Calculated properties

amorphous SiO<sub>2</sub> with a surface OH density of 4.1 nm⁻², reaction (O)2BCl* + H2O → (O)2B(OH)* + HCl (co-reactant's ligand exchange; following O-H* + BCl3 → O-BCl2* + HCl and then O-H* + O-BCl2* → (O)2BCl* + HCl; the grafted B is bonded to two O of the surface), in-plane supercell area of 1.45 nm² by transition-state theory on r2SCAN+rVV10 (remark: this method missed its lab check on barriers; one patch of a glass that a learned potential made) → common logarithm of the rate coefficient in s⁻¹ for reaction from the adsorbed state at T = 300 °C 9.7, common logarithm of the rate coefficient in s⁻¹ for reaction from the adsorbed state at T = 400 °C 10.1